{"formula": "MgO", "sg": "Fm-3m", "case": "Ga on Mg's site next to Ti on Mg's site, charge 0, spin 1/2, about C2v symmetry, nucleus: O with 1 Ga at 2.08 Å and 5 Mg at 2.12 to 2.15 Å, 4.35 Å from the atom with the most spin, mean of 2 alike", "xc": "DD-PBE0 on HSE06 geometries", "remark": "this charge is never the stable one", "isotropic hyperfine parameter a for ¹⁷O [MHz]": 18.4, "axial component of the ¹⁷O hyperfine tensor, (A∥ − A_iso)/2 [MHz]": 2.01, "nuclear quadrupole coupling constant of ¹⁷O [MHz]": -1.91, "atomic spin population (Voronoi partitioning) [electrons]": -0.014}
{"formula": "corundum (Al2O3)", "case": "Ca substitutional on Al complexed with a Mg substitutional on Al, charge -1, spin 1/2, about C1 symmetry, nucleus: O with 4 Al at 1.86 to 1.98 Å, 4.93 Å from the atom with the most spin", "xc": "PBEsol on HSE06 geometries", "isotropic hyperfine parameter a for ¹⁷O [MHz]": -2.34, "axial component of the ¹⁷O hyperfine tensor, (A∥ − A_iso)/2 [MHz]": -4.41, "nuclear quadrupole coupling constant of ¹⁷O [MHz]": 2.04, "atomic spin population (Voronoi partitioning) [electrons]": 0.026}
{"formula": "o-HfO2", "sg": "Pca21, no. 29", "case": "C substitutional on O complexed with an O vacancy defect, charge +3, spin 1/2, on the O site with 3 Hf at a mean 2.10 Å and the O site with 4 Hf at a mean 2.18 Å, about C1 symmetry, nucleus: O with 4 Hf at 2.12 to 2.32 Å, 2.77 Å from the atom with the most spin", "xc": "DD-PBE0 on HSE06 geometries", "remark": "the electron may be partly the host's own", "isotropic hyperfine parameter a for ¹⁷O [MHz]": -14.1, "axial component of the ¹⁷O hyperfine tensor, (A∥ − A_iso)/2 [MHz]": -4.92, "nuclear quadrupole coupling constant of ¹⁷O [MHz]": 0.91, "atomic spin population (Voronoi partitioning) [electrons]": 0.035}
{"formula": "HfZrO4", "sg": "Pc, no. 7", "case": "La substitutional on Hf complexed with a N substitutional on O, polar orthorhombic phase, Hf and Zr in alternate (001) planes, charge +1, spin 1/2, on the O site with 2 Hf and 2 Zr at a mean 2.19 Å, about C1 symmetry, nucleus: O with 2 Zr at 2.15 to 2.36 Å and 2 Hf at 2.18 to 2.33 Å, 2.57 Å from the atom with the most spin", "xc": "HSE06 hybrid DFT", "remark": "this charge is never the stable one", "isotropic hyperfine parameter a for ¹⁷O [MHz]": -12.9, "axial component of the ¹⁷O hyperfine tensor, (A∥ − A_iso)/2 [MHz]": -6.45, "nuclear quadrupole coupling constant of ¹⁷O [MHz]": -0.81, "asymmetry parameter η": 0.58, "atomic spin population (Voronoi partitioning) [electrons]": 0.036, "l = 0 projected spin population in the atom's PAW sphere [electrons]": 0.002}
{"formula": "monoclinic ZrO2", "sg": "P21/c", "case": "Ca on Zr's site next to Ta on Zr's site, charge 0, spin 1/2, about C1 symmetry, nucleus: O with 3 Zr at 2.04 to 2.18 Å, 2.8 Å from the atom with the most spin", "xc": "PBEsol on HSE06 geometries", "remark": "this charge is never the stable one", "isotropic hyperfine parameter a for ¹⁷O [MHz]": -4.41, "axial component of the ¹⁷O hyperfine tensor, (A∥ − A_iso)/2 [MHz]": -11.1, "nuclear quadrupole coupling constant of ¹⁷O [MHz]": -1.26, "atomic spin population (Voronoi partitioning) [electrons]": 0.070}
{"formula": "C-type Y2O3", "case": "Hf substitutional on Y complexed with H at an interstitial site, charge +1, spin 1/2, on the Y site with 6 O at a mean 2.28 Å, about C1 symmetry, nucleus: O with 4 Y at 2.26 to 2.33 Å and 1 H at 2.48 Å, 2.48 Å from the atom with the most spin", "xc": "HSE06 hybrid DFT", "remark": "this charge is never the stable one", "isotropic hyperfine parameter a for ¹⁷O [MHz]": -14.0, "axial component of the ¹⁷O hyperfine tensor, (A∥ − A_iso)/2 [MHz]": -9.46, "nuclear quadrupole coupling constant of ¹⁷O [MHz]": -1.13, "asymmetry parameter η": 0.46, "atomic spin population (Voronoi partitioning) [electrons]": 0.053, "l = 0 projected spin population in the atom's PAW sphere [electrons]": 0.002}
{"formula": "tetragonal SrTiO3", "case": "Zn substitutional on Ti, charge -1, spin 1/2, about C1 symmetry, nucleus: O with 1 Ti at 1.83 Å, 1 Zn at 2.06 Å and 3 Sr at 2.60 to 2.81 Å, 3.04 Å from the atom with the most spin", "xc": "PBEsol on HSE06 geometries", "remark": "this charge is never the stable one; some of the distortion may be the host's own", "isotropic hyperfine parameter a for ¹⁷O [MHz]": -3.93, "axial component of the ¹⁷O hyperfine tensor, (A∥ − A_iso)/2 [MHz]": -3.80, "nuclear quadrupole coupling constant of ¹⁷O [MHz]": -0.91, "atomic spin population (Voronoi partitioning) [electrons]": 0.023}
{"formula": "alpha-quartz SiO2", "sg": "P3221", "case": "Ga on Si's site next to P on Si's site, charge +1, spin 1/2, about C1 symmetry, nucleus: O with 2 Si at 1.60 to 1.64 Å, 2.51 Å from the atom with the most spin", "xc": "DD-PBE0 on HSE06 geometries", "remark": "HSE06, which gave the structure, may spread the hole too far", "isotropic hyperfine parameter a for ¹⁷O [MHz]": -15.7, "axial component of the ¹⁷O hyperfine tensor, (A∥ − A_iso)/2 [MHz]": -9.27, "nuclear quadrupole coupling constant of ¹⁷O [MHz]": -5.23, "atomic spin population (Voronoi partitioning) [electrons]": 0.047}
{"formula": "zircon-type HfSiO4", "case": "Al substitutional on Si complexed with a N substitutional on O, charge +1, spin 1/2, about C1 symmetry, nucleus: O with 1 N at 1.43 Å, 1 Si at 1.75 Å and 2 Hf at 2.42 to 2.43 Å, 1.43 Å from the atom with the most spin", "xc": "DD-PBE0 on HSE06 geometries", "remark": "this charge is never the stable one", "isotropic hyperfine parameter a for ¹⁷O [MHz]": -11.3, "axial component of the ¹⁷O hyperfine tensor, (A∥ − A_iso)/2 [MHz]": -11.4, "nuclear quadrupole coupling constant of ¹⁷O [MHz]": -12.3, "atomic spin population (Voronoi partitioning) [electrons]": 0.050}
{"formula": "beta-Ga2O3", "sg": "C2/m", "case": "C on O's site next to Si on Ga's site, charge 0, spin 1/2, on the Ga site with 4 O at a mean 1.84 Å and the O site with 3 Ga at a mean 1.87 Å, about C1 symmetry, nucleus: O with 3 Ga at 1.85 to 1.93 Å, 2.76 Å from the atom with the most spin", "xc": "r2SCAN on HSE06 geometries", "remark": "in a test radical the isotropic part was over 25% off the all-electron value", "isotropic hyperfine parameter a for ¹⁷O [MHz]": -29.4, "axial component of the ¹⁷O hyperfine tensor, (A∥ − A_iso)/2 [MHz]": -7.64}